optB88-vdW run on rhombohedral Sc2NO in #166, Zr substitutional on Sc, 1 out of 26 (remark: doubtful: it includes the strain energy of another functional's geometry) finished: substitution energy = 0.93 eV
rev-vdW-DF2 run on tetragonal Nb4Rh5As5 (niobium rhodium arsenide) in #82, Se substitutional on As (8-fold site), 1 out of 15 (remark: doubtful: it includes the strain energy of another functional's geometry) finished: substitution energy = 0.34 eV
DFT (PBEsol) run on tetragonal ScZr9In2 intermetallic in #123, Pb substitutional on In, 1 out of 4 finished: substitution energy = 0.26 eV
MACE-MPA-0 (machine-learned potential) run on monoclinic ordered In0.875Ga0.125As0.875Sb0.125 in #8, Zn substitutional on In (site 1 of 5), 1 out of 14 finished: substitution energy = -0.13 eV
r2SCAN+SOC run on tetragonal CaScSe2 (calcium scandium selenide) in #123, Hf substitutional on Ca, 1 out of 8 finished: substitution energy = 2.51 eV
r2SCAN+SOC run on CsCl-type ruthenium monosilicide in #221, Sb substitutional on Si, 1 out of 16 (remark: doubtful) finished: substitution energy = 2.92 eV
DFT-LDA run on rhombohedral gallium(II) sulfide (GaS) in #166, Pb substitutional on S, 1 out of 14 (remark: doubtful: it includes the strain energy of another functional's geometry) finished: substitution energy = 3.70 eV
DFT (r2SCAN) run on monoclinic CaGa4O7 (calcium gallium oxide) in #15, B substitutional on Ga (site 2 of 2), 1 out of 16 finished: substitution energy = -0.53 eV